GaAs(110) (clean surface), C atom (in C2H6N; bonded to 3 H and N; one of 2 alike) of the adsorbed product of the step SiMe3(NMe2) → SiMe3* + NMe2*, adsorbed at a surface density of 0.74 × 10¹⁴ per cm² | r²SCAN ΔSCF on r²SCAN+rVV10 geometries (remark: not checked against measurements; the product may have lower forms) | shift in carbon 1s binding energy from its value for C bonded to 3 H and one N in N,N-dimethyltrimethylsilylamine vapour -1.43 eV | ΔBE_initial(C 1s) vs. C bonded to 3 H and N in SiMe3(NMe2)(g) 0.26 eV | final-state term of ΔEB(C 1s) relative to C bonded to 3 H and N in gaseous (CH3)3SiN(CH3)2 -1.69 eV
a-SiO_x with x = 1.75 (simulation cell: Si40O70), reaction Si-O + NH3 → Si-NH2 + H-O of one molecule with one Si-O bond, at one 1.63 Å bond picked for a low product, with the attacked Si bonded to 4 O, and the leaving O to 2 Si at an angle of 139° to the bond, in the product | r²SCAN+rVV10 (remark: the glass is a bond-switching model) | distance between the attacked Si and the leaving O 3.45 Å | internuclear distance r between the attacked silicon and the nitrogen of the attacking molecule 1.71 Å | distance d(N–H) between the molecule's N and the H being transferred 1.75 Å | separation between the departing oxygen and the hydrogen being transferred 1.00 Å
the aqueous cleavage of the Si-N bond of Si(OH)3-NHSiH3 (a cluster model of silicon nitride) by water (helped by acetic acid), 3 further explicit waters, etchant at 1 mol/L, associative path | PBE0-D3(BJ)/SMD//B3LYP-D4 (remark: this method missed its lab check; in ωB97M-V/SMD it lies below a neighboring minimum, so is no barrier from that side) | Gibbs free energy change from the isolated reactants to the second transition state (hydrogen transfer) at 25 °C 17.3 kJ/mol
a-SiO2 with an OH site density of 4.1 sites/nm², bis(ethylcyclopentadienyl)ruthenium adsorbed on a full inhibitor layer of (3-aminopropyl)triethoxysilane (bound by APTES + H* → SiC7H18NO2* + C2H6O; 1.4 per nm²), less one molecule per cell,, surface cell area 1.45 nm² | r²SCAN+rVV10 (remark: one patch of a glass that a learned potential made; the slab has a lower form) | closest Ru···H contact, Ru of the molecule to H of the surface 2.58 Å | z-position of the precursor Ru relative to the top heavy atom of the undisturbed layer -0.9 Å | net charge of the adsorbed molecule by Bader charge analysis 0.06 e
an isolated pair of neutral F and Cr atoms, lowest electronic state found, spin-unrestricted | scalar-relativistic LDA (remark: unlike r2SCAN's) | excess of α over β electrons at an interatomic distance of 1.1 Å 1
wurtzite AlN with 16.7% Li and 16.7% Ta on the cation sublattice, zero pressure, one Al32Li8Ta8N48 SQS, single-domain state | LDA (remark: the same calculation in r2SCAN+rVV10 missed its lab check; functionals disagree widely) | effective piezoelectric coefficient d33,f of a clamped film along c 34.65 pm/V
Pt adatom on free-standing O-doped 1H-WSe2 monolayer (one upper-face Se replaced by O) | rev-vdW-DF2 on r²SCAN+rVV10 geometries (remark: the same calculation in r2SCAN+rVV10 missed its lab check) | E_ads at the most favorable site, referenced to the isolated atom, positive for binding 2.68 eV | ΔETS for atom permeation, referenced to the gas-phase atom -0.09 eV | ΔE_min (ref. adatom on pristine sheet) -0.02 eV | energy difference between the penetration transition state and an adatom on the pristine sheet, positive if the transition state is higher 2.58 eV
InAl7N8 (space group Cm), Gd on In's site, an ordered alloy, with chemical potentials relative to the elements of -3.45 eV for Gd and 0 eV for In | r²SCAN with HSE06 band edges (remark: the guest's 4f shell is frozen; not checked against measurements) | E_f(q = 0, EF = E_VBM) 1.92 eV | defect formation energy E^f for a mid-gap Fermi level 1.92 eV
RuCp2 adsorbed on Si(100)-(2×1), with one F on each dimer atom, coverage 0.85 per nm², intact | r²SCAN+rVV10 (remark: the gap nearly closes, so it's sensitive to the cell and method) | Q_Bader(adsorbate), net 0.10 e | adsorption-induced vacuum level shift -0.62 eV
the gas-phase dissociation AsOF2 → AsOF + F | PBE0-D3(BJ)//ωB97X-D3(BJ) (remark: not checked against measurements) | energy required to break the bond at T = 0 K 2.53 eV
Sc3NiSi3 (space group C2/m), r2SCAN structure, axes b < a < c | r²SCAN + Boltzmann transport with a constant mean free path (remark: this method missed its lab check) | nH(295 K) from the magnitude of the mean Hall coefficient 1.57 ×10²² cm⁻³ | Hall mobility at 295 K divided by the mean free path in nm 1.62 cm²/(V s)
LiNbO3 (space group R3c), LiNbO3-type structure, in uniaxial strain normal to (10-10), lateral lattice held | GGA-PBEsol | true stress at 12% tensile strain 8.60 GPa
ferroelectric lithium metatantalate (space group R3c), Cu incorporated on the Li sublattice (CuLi) | r²SCAN with HSE06 band edges (remark: this method missed its lab check on levels) | ZPL position for hole capture by a center of charge 0 2.94 eV | Franck–Condon shift for hole capture at charge 0 1.17 eV | mean phonon energy of the q → q + 1 hole-capture transition with q = 0 46 meV | lower bound on the Huang–Rhys factor S for hole capture in charge state 0 25.4 | classical barrier ΔEb for non-radiative hole capture in the 0 charge state 0.67 eV | FWHM at 300 K of the luminescence from hole capture by a centre of charge 0 0.65 eV
β-Si3N4(0001) (NH2: 6.0 nm⁻², NH: 6.0 nm⁻²), band of the antisymmetric N-H stretch of weakly hydrogen-bonded NH2 bonded to Si (4 modes per cell) at the reacting site before the step N-H* + Hf(MeCp)2Me(OMe) → N-Hf(MeCp)2(OMe)* + CH4, 1.5 nm² surface cell | rev-vdW-DF2 (remark: such values missed their lab check in r2SCAN+rVV10) | intensity-weighted harmonic frequency ΣI_iω_i/ΣI_i 3491 cm⁻¹
gas-phase dissociative ionization e⁻ + 1-C6H12 → CH3CH2CHCH2CHCH2⁺ + H + 2 e⁻, parent molecule: 1-hexene | ωB97M-V//ωB97X-D3(BJ) | thermodynamic energy threshold E_thr at 0 K 10.82 eV
am-InGaZnO4, In atom (bonded to 5 O; 3.31 Å from the defect) at an O vacancy (charge 0; the missing O was bonded to 1 In, 1 Ga and 2 Zn; nearest metals Ga at 1.7 Å, Zn at 1.8 Å, Zn at 2.3 Å, In at 2.4 Å and Zn at 3.2 Å) | r²SCAN (remark: such values missed their lab check, which had only other elements; a learned potential made the glass) | ¹¹⁵In nuclear quadrupole coupling constant (C_Q) 282 MHz | asymmetry parameter of the nuclear quadrupole interaction 0.51
third transition state in the aqueous cleavage of the Si-N bond of Si(NH2)3-NHCH3 (a cluster model of SiCN) by acid hydrolysis with H3O⁺, 3 further explicit waters, etchant at 1 mol/L, associative path; at this point: Si-N breaks | ωB97M-V/SMD//B3LYP-D4 | Wiberg index of the scissile Si–N bond to the leaving group 0.09 | IAO net charge q(Si) of the central atom 1.82 e | charge of the departing N atom in the intrinsic atomic orbital basis -0.69 e
tetragonal P42/nmc Hf0.5Zr0.5O2 co-doped with Al on 3.12% of cation sites and F on 1.56% of anion sites, stress-free, Zr16Hf15AlO63F SQS supercell, one configuration | HSE06 on r²SCAN+rVV10 geometries (remark: not checked against measurements) | calculated band-gap energy (counting any defect levels) 5.93 eV
unsupported 6-cation-layer (010) slab cleaved from ferroelectric o-HfO2 (Pca21), polar c axis, 2 O replaced with F (2 F per O) on each face of a 26 Å² surface cell | one-shot HSE06 on r²SCAN+rVV10 orbitals and geometries (remark: this method missed its lab check; the k-mesh can miss a band edge) | IE from the bulk valence band edge (two-face mean) 8.43 eV
bare Ru(0001) slab, HfCl4 adsorbed on a full inhibitor layer of diethyl sulfide (bound by Et2S → C2H5S* + C2H5*; 2.5 per nm²), less one molecule per cell,, surface cell area 1.57 nm² | optB88-vdW//r²SCAN+rVV10 (remark: not checked against measurements) | energy change on adsorption of the intact molecule (negative if bound) -2.53 eV
POF3 adsorbate on Rh(211) | rev-vdW-DF2 (remark: this method missed its lab check on binding energies; some starts fell apart, so it may be short-lived) | harmonic-oscillator adsorption free energy at 10 Pa, 200 °C 0.39 eV | harmonic-oscillator adsorption free energy at 10 Pa, 300 °C 0.64 eV | harmonic-oscillator adsorption free energy at 10 Pa, 400 °C 0.89 eV
layered hexagonal AlN doped with 33.3 cat% Gd, held flat, Al32Gd16N48 SQS supercell, one configuration, coherent with wurtzite (0001) at 0% biaxial strain | r²SCAN+rVV10 | volume per cation 24.76 Å^3 | ratio of the c to the a lattice parameter 1.521 | σin-plane, mean (+ tensile, − compressive) -16.1 GPa
scission of CH3NCHC(CH2)O* into CH3NCC(CH2)O* and H* on the (100) face of the δ phase of Ni2Si terminated by Ni (axes b < a < c) | rev-vdW-DF2 (remark: this method missed its lab check) | activation barrier relative to the adsorbed reactant 0.94 eV
MnP-type nickel monosilicide, Pd incorporated on the Ni sublattice (PdNi) | r²SCAN (remark: not checked against measurements) | lowest principal value of the force dipole tensor (positive when it dilates the crystal) 6.6 eV | intermediate eigenvalue of the elastic dipole tensor (positive for lattice expansion) 6.6 eV | maximum eigenvalue of the elastic dipole tensor Pij (positive = expansive) 7.8 eV
bare Mo(110) slab, reaction Mo(CO)6 → Mo(CO)6* (between the inhibitors) at a full inhibitor layer of 2,2,6,6-tetramethyl-3,5-heptanedione (enol) (bound by Hthd → C11H19O2* + ½ H2; 1.3 per nm²), surface cell area 1.54 nm² | r²SCAN+rVV10 (remark: not checked against measurements) | ΔE, separated reactants → adsorbed products -4.47 eV
the reaction H2O* → OH* + H* on Mo/Si-terminated tetragonal MoSi2(110) | harmonic transition-state theory on r²SCAN+rVV10//rev-vdW-DF2 (remark: the same calculation in rev-vdW-DF2 missed its lab check on barriers) | lg(k_fwd/s⁻¹) at 200 °C 2.3 | lg(k_fwd/s⁻¹) at 300 °C 4.0 | lg(k_fwd/s⁻¹) at 400 °C 5.2 | log10 of the site-normalized backward rate constant in s⁻¹ at unit coverages, 300 °C 0.8 | log10 of the reaction probability per gas-surface collision at 300 °C -4.5
gas-phase dissociative electron attachment e⁻ + Mo(NtBu)(NMe2) → Mo(NMe2)⁻ + NtBu | B2GP-PLYP-D3(BJ)//ωB97X-D3(BJ) (remark: not checked against measurements; spin-contaminated) | thermodynamic energy threshold E_thr at 0 K 4.56 eV
a regular In-O bond near the interface of amorphous HfO2 on amorphous InGaZn4O7, 0.7 Å into the amorphous InGaZn4O7 from interface 2, total charge 0, reaction: among the atoms of In-O + HF, a step that breaks Ga-F, Zn-O, Zn-O, Zn-O, O-Hf, Hf-O, Hf-O and O-H and forms Zn-F, Zn-O, Zn-O, O-Hf, O-Hf, Hf-O, Hf-O and O-H | r²SCAN (remark: one path at one site in one model; a more direct path may be much lower; an end point may not be fully relaxed; may include a change elsewhere in the stack; more than one step, with one saddle converged; not checked against measurements) | apparent activation energy relative to the separated neutral site and gas-phase HF 0.10 eV
gaseous GeHI3⁺, doublet, rearranged, cation of: triiodogermane | ωB97X-D3(BJ) | Hirshfeld charge on Ge 0.32 e | Hirshfeld charge on H 0.02 e | lowest Hirshfeld partial charge on any I atom 0.13 e | maximum Hirshfeld atomic charge q_max(I) 0.26 e | unpaired spin population on germanium from Hirshfeld analysis 0.01 | unpaired spin population on hydrogen from Hirshfeld analysis 0.00
gaseous AlMe(NH2)2, name: diamido(methyl)aluminium | binary-encounter-Bethe (BEB) theory on Hartree-Fock orbitals with an ωB97M-V threshold (remark: not checked against measurements) | 10 eV total electron ionisation (EI) cross-section 0.104 Å² | 12 eV total electron ionisation (EI) cross-section 0.570 Å² | 15 eV total electron ionisation (EI) cross-section 1.68 Å² | 20 eV total electron ionisation (EI) cross-section 4.16 Å² | 30 eV total electron ionisation (EI) cross-section 7.65 Å² | 50 eV total electron ionisation (EI) cross-section 10.5 Å²
AlMe3 adsorbed on a free monolayer of h-BN, coverage 0.74 per nm², intact | RPBE-D3//r²SCAN+rVV10 (remark: not checked against measurements; counts from the monomer, though the vapour can be largely dimers) | adsorption energy (negative if bound) -0.48 eV
180° domain wall parallel to (10-10) in Al0.833Ca0.083Hf0.083N (wurtzite, P6_3mc), IDB* (zigzag) domain wall, one random supercell of 216 sites, no configurational averaging | PBEsol on r²SCAN+rVV10 geometries (remark: not checked against measurements) | DW energy 183 mJ/m² | average Peierls-type barrier for one-step motion of a flat domain wall 366 mJ/m²